DFT results

MnSn₂S₄ (Cmmm, No. 65) by r2SCAN meta-GGA -> mean Bader charge (Mn) 1.30 e, mean Bader charge (Sn) 1.32 e, mean Bader charge (S) -0.99 e
Al₂SbSe₄ (P4/nnc, No. 126) by r2SCAN+rVV10 -> mean Bader charge (Al) 2.22 e, mean Bader charge (Sb) 0.76 e, mean Bader charge (Se) -1.30 e
Sr₃Ac₂UN₆ (C2/m, No. 12) by r2SCAN meta-GGA -> mean Bader charge (Sr) 1.43 e, mean Bader charge (Ac) 1.95 e, mean Bader charge (U) 2.45 e, mean Bader charge (N) -1.77 e
ZrNiCu (I4mm, No. 107) by r2SCAN meta-GGA -> mean Bader charge (Zr) 1.51 e, mean Bader charge (Ni) -0.86 e, mean Bader charge (Cu) -0.65 e
EuAl2Cl8 (P2/c) by r2SCAN+rVV10 -> mean Bader charge (Eu) 1.61 e, mean Bader charge (Al) 2.46 e, mean Bader charge (Cl) -0.82 e
CaRhIn4 (Pmma) by r2SCAN meta-GGA -> mean Bader charge (Ca) 1.38 e, mean Bader charge (Rh) -1.10 e, mean Bader charge (In) -0.07 e
La4YTe5 (I4/mmm) by r2SCAN+rVV10 -> mean Bader charge (La) 1.47 e, mean Bader charge (Y) 1.69 e, mean Bader charge (Te) -1.51 e
Gd₅Bi₃ (P6₃/mcm, No. 193) by r2SCAN+rVV10 -> mean Bader charge (Gd) 1.08 e, mean Bader charge (Bi) -1.80 e
Mg2Cu3P (P63/mmc) by r2SCAN meta-GGA -> mean Bader charge (Mg) 1.60 e, mean Bader charge (Cu) -0.62 e, mean Bader charge (P) -1.33 e
MnNb2O6 (C2/m) by r2SCAN+U -> mean Bader charge (Mn) 1.62 e, mean Bader charge (Nb) 2.82 e, mean Bader charge (O) -1.21 e
YRu₂Si₂ (I4/mmm, No. 139) by r2SCAN meta-GGA -> mean Bader charge (Y) 1.81 e, mean Bader charge (Ru) -1.15 e, mean Bader charge (Si) 0.25 e
Co₃Ni₃Rh₂ (Pmmn, No. 59) by r2SCAN meta-GGA -> mean Bader charge (Co) 0.27 e, mean Bader charge (Ni) -0.01 e, mean Bader charge (Rh) -0.40 e
alpha-bismuth tetratitanate by r2SCAN meta-GGA -> mean Bader charge (Bi) 1.97 e, mean Bader charge (Ti) 2.35 e, mean Bader charge (O) -1.21 e
BaMgZn₂ (Pnma, No. 62) by r2SCAN meta-GGA -> mean Bader charge (Ba) 1.14 e, mean Bader charge (Mg) 1.19 e, mean Bader charge (Zn) -1.17 e
Ca₅InAl₅ (P-6m2, No. 187) by r2SCAN meta-GGA -> mean Bader charge (Ca) 1.28 e, mean Bader charge (In) -2.25 e, mean Bader charge (Al) -0.83 e
CoPtCl₆ (C2/c, No. 15) by r2SCAN+U+rVV10 -> mean Bader charge (Co) 1.26 e, mean Bader charge (Pt) 1.07 e, mean Bader charge (Cl) -0.39 e
C6H4Cl4GaNSTe (P-1) by r2SCAN+rVV10 -> mean Bader charge (N) -1.30 e, mean Bader charge (H) 0.10 e, mean Bader charge (Ga) 1.65 e, mean Bader charge (C) 0.06 e, mean Bader charge (Te) 1.36 e, mean Bader charge (S) 0.02 e
Sc₃PdPt₂ (P4/mmm, No. 123) by r2SCAN meta-GGA -> mean Bader charge (Sc) 1.66 e, mean Bader charge (Pd) -1.49 e, mean Bader charge (Pt) -1.74 e
Fe₄Ni₃ (I4/mmm, No. 139) by r2SCAN meta-GGA -> mean Bader charge (Fe) 0.22 e, mean Bader charge (Ni) -0.29 e
Sc₂MgAu (P4/mmm, No. 123) by r2SCAN meta-GGA -> mean Bader charge (Sc) 1.37 e, mean Bader charge (Mg) 1.10 e, mean Bader charge (Au) -2.98 e
La₆Cu₂Au (Immm, No. 71) by r2SCAN meta-GGA -> mean Bader charge (La) 0.80 e, mean Bader charge (Cu) -1.35 e, mean Bader charge (Au) -2.07 e
Sr₃Ca₂Pd₂ (C2/m, No. 12) by r2SCAN meta-GGA -> mean Bader charge (Sr) 1.04 e, mean Bader charge (Ca) 0.92 e, mean Bader charge (Pd) -2.48 e
BaSbSe₂F (P-1, No. 2) by r2SCAN+rVV10 -> mean Bader charge (Ba) 1.60 e, mean Bader charge (Sb) 0.96 e, mean Bader charge (Se) -0.85 e, mean Bader charge (F) -0.86 e
La₂Pd₅Si₃ (Cmc2₁, No. 36) by r2SCAN meta-GGA -> mean Bader charge (La) 1.62 e, mean Bader charge (Pd) -0.81 e, mean Bader charge (Si) 0.27 e